First-principles data

crystal & case & method & remark & result \\
\hline
interstitial F in amorphous In-Ga oxide (In:Ga = 1:5) & mean over sites & HSE06 (relaxed in HSE06) + transition-state theory with r2SCAN prefactors & a learned potential made the glass; not checked against measurements; a lower hop is often missed; one hop doesn't show how mobile it is & log10 of the lowest-barrier hop's rate per second (charge -1, F moves to another place, at 100 °C) 0.6; log10 of the lowest-barrier hop's rate per second (charge -1, F moves to another place, at 250 °C) 4.1; log10 of the lowest-barrier hop's rate per second (charge -1, F moves to another place, at 400 °C) 6.1 \\
interstitial O in amorphous In-Ga-Zn oxide (In:Ga:Zn = 3:1:1) & mean over sites & HISS + transition-state theory with r2SCAN prefactors & a learned potential made the glass; not checked against measurements; it may sooner change its charge at most sites; a lower hop is often missed & log10 of the lowest-barrier hop's rate per second (charge 0, the O-O bond passes to another pair of O, at 100 °C) -9.9; log10 of the lowest-barrier hop's rate per second (charge 0, the O-O bond passes to another pair of O, at 250 °C) -3.2; log10 of the lowest-barrier hop's rate per second (charge 0, the O-O bond passes to another pair of O, at 400 °C) 0.5 \\
interstitial F in a non-crystalline In-Ga-Zn mixed oxide (In:Ga:Zn = 2:2:1 by moles of metal) & site mean & HISS + transition-state theory with r2SCAN prefactors & a learned potential made the glass; not checked against measurements; a lower hop is often missed; one hop doesn't show how mobile it is & log10 of the lowest-barrier hop's rate per second (charge -1, F moves to another place, at 100 °C) -0.1; log10 of the lowest-barrier hop's rate per second (charge -1, F moves to another place, at 250 °C) 3.6; log10 of the lowest-barrier hop's rate per second (charge -1, F moves to another place, at 400 °C) 5.6 \\
hydrogen–vacancy complex (one H in V_O) in low-density amorphous InGaZnO$_{4}$ with ρ = 5.24 g/cm³ & site mean & r2SCAN + transition-state theory & a learned potential made the glass; not checked against measurements & log10 of the lowest-barrier hop's rate per second (charge +1, H moves among the metals, at 250 °C) 0.9 \\
O-site F in amorphous Ga-Zn mixed oxide ([Ga]:[Zn] = 1:1) & site mean & r2SCAN + transition-state theory & a learned potential made the glass; not checked against measurements; a lower hop is often missed; one hop doesn't show how mobile it is & log10 of the lowest-barrier hop's rate per second (charge +1, F moves to another place, at 100 °C) -7.1; log10 of the lowest-barrier hop's rate per second (charge +1, F moves to another place, at 250 °C) -1.3; log10 of the lowest-barrier hop's rate per second (charge +1, F moves to another place, at 400 °C) 1.9 \\
O vacancy filled by one H in amorphous In-Ga-Zn oxide, In:Ga:Zn atomic ratio 2:1:2 & site mean & HSE06 + transition-state theory with r2SCAN prefactors & a learned potential made the glass; not checked against measurements; in r2SCAN it would probably ionise first at some sites & log10 of the lowest-barrier hop's rate per second (charge +1, from H on metal to a hydroxyl, at 100 °C) -2.4; log10 of the lowest-barrier hop's rate per second (charge +1, from H on metal to a hydroxyl, at 250 °C) 2.0 \\
an O vacancy holding two H in amorphous In-Zn oxide (In:Zn = 1:2) & mean over sites & DD-PBE0 + transition-state theory with r2SCAN prefactors & a learned potential made the glass; not checked against measurements & log10 of the lowest-barrier hop's rate per second (charge 0, H moves among the metals, at 100 °C) 4.3; log10 of the lowest-barrier hop's rate per second (charge 0, H moves among the metals, at 250 °C) 6.9; log10 of the lowest-barrier hop's rate per second (charge 0, H moves among the metals, at 400 °C) 8.3 \\
a-Ga-Zn-O (Ga:Zn = 1:5) containing an F_i defect & site mean & HISS + transition-state theory with r2SCAN prefactors & a learned potential made the glass; not checked against measurements; a lower hop is often missed; one hop doesn't show how mobile it is & log10 of the lowest-barrier hop's rate per second (charge -1, F moves to another place, at 100 °C) 1.1; log10 of the lowest-barrier hop's rate per second (charge -1, F moves to another place, at 250 °C) 4.4; log10 of the lowest-barrier hop's rate per second (charge -1, F moves to another place, at 400 °C) 6.2 \\
interstitial O in a non-crystalline In-Ga-Zn mixed oxide (In:Ga:Zn = 4:2:3 by moles of metal) & site mean & DD-PBE0 + transition-state theory with r2SCAN prefactors & a learned potential made the glass; not checked against measurements; it may sooner change its charge at most sites; a lower hop is often missed & log10 of the lowest-barrier hop's rate per second (charge 0, the O-O bond passes to another pair of O, at 100 °C) -5.8; log10 of the lowest-barrier hop's rate per second (charge 0, the O-O bond passes to another pair of O, at 250 °C) -0.5; log10 of the lowest-barrier hop's rate per second (charge 0, the O-O bond passes to another pair of O, at 400 °C) 2.5 \\
a-In-Zn-O (In:Zn = 1:5) containing an O_i defect & site mean & r2SCAN + transition-state theory & a learned potential made the glass; not checked against measurements; it may sooner change its charge at most sites; a lower hop is often missed & log10 of the lowest-barrier hop's rate per second (charge 0, the O-O bond passes to another pair of O, at 100 °C) 0.7; log10 of the lowest-barrier hop's rate per second (charge 0, the O-O bond passes to another pair of O, at 250 °C) 4.2; log10 of the lowest-barrier hop's rate per second (charge 0, the O-O bond passes to another pair of O, at 400 °C) 6.2 \\
a-Sn-Zn-O (Sn:Zn = 2:1) containing an H_i defect & site mean & DD-PBE0 + transition-state theory with r2SCAN prefactors & a learned potential made the glass; not checked against measurements; in r2SCAN it would probably ionise first at most sites; a larger cell would probably lower r2SCAN's barrier at some sites & log10 of the lowest-barrier hop's rate per second (charge -1, H moves among the metals, at 100 °C) 2.3; log10 of the lowest-barrier hop's rate per second (charge -1, H moves among the metals, at 250 °C) 5.4; log10 of the lowest-barrier hop's rate per second (charge -1, H moves among the metals, at 400 °C) 7.1 \\
interstitial H in amorphous In-Si oxide (In:Si = 14:1) & mean over sites & HSE06 + transition-state theory with r2SCAN prefactors & a learned potential made the glass; not checked against measurements; in r2SCAN it would probably ionise first at some sites & log10 of the lowest-barrier hop's rate per second (charge -1, H moves among the metals, at 100 °C) 2.2; log10 of the lowest-barrier hop's rate per second (charge -1, H moves among the metals, at 250 °C) 5.3; log10 of the lowest-barrier hop's rate per second (charge -1, H moves among the metals, at 400 °C) 7.1 \\
interstitial N$_{2}$ in amorphous Ga-Zn-O (Ga:Zn = 1:2) & sites beside voids, averaged & r2SCAN + transition-state theory & a learned potential made the glass; not checked against measurements; a lower hop is often missed; one hop doesn't show how mobile it is & log10 of the lowest-barrier hop's rate per second (charge 0, N2 moves to another place, at 100 °C) -8.4; log10 of the lowest-barrier hop's rate per second (charge 0, N2 moves to another place, at 250 °C) -2.6; log10 of the lowest-barrier hop's rate per second (charge 0, N2 moves to another place, at 400 °C) 0.6 \\
an O vacancy holding two H in amorphous In-Ga-Zn oxide (In:Ga:Zn = 1:3:2) & mean over sites & HISS + transition-state theory with r2SCAN prefactors & a learned potential made the glass; not checked against measurements; leaves out hops that are too fast for the theory, which lowers the mean & log10 of the lowest-barrier hop's rate per second (charge 0, H moves among the metals, at 250 °C) 5.3; log10 of the lowest-barrier hop's rate per second (charge 0, H moves among the metals, at 400 °C) 7.1 \\
F on O's site in amorphous In-Ga-Zn oxide (In:Ga:Zn = 1:4:1) & mean over sites & HSE06 (relaxed in HSE06) + transition-state theory with r2SCAN prefactors & a learned potential made the glass; not checked against measurements; a lower hop is often missed; one hop doesn't show how mobile it is & log10 of the lowest-barrier hop's rate per second (charge +1, F moves to another place, at 100 °C) -8.7; log10 of the lowest-barrier hop's rate per second (charge +1, F moves to another place, at 250 °C) -2.6; log10 of the lowest-barrier hop's rate per second (charge +1, F moves to another place, at 400 °C) 0.8 \\
interstitial Cl in a non-crystalline In-Ga-Zn mixed oxide (In:Ga:Zn = 1:2:1 by moles of metal) & site mean & DD-PBE0 + transition-state theory with r2SCAN prefactors & a learned potential made the glass; not checked against measurements; a lower hop is often missed; one hop doesn't show how mobile it is & log10 of the lowest-barrier hop's rate per second (charge -1, Cl moves to another place, at 100 °C) -5.1; log10 of the lowest-barrier hop's rate per second (charge -1, Cl moves to another place, at 250 °C) 0.0; log10 of the lowest-barrier hop's rate per second (charge -1, Cl moves to another place, at 400 °C) 2.8 \\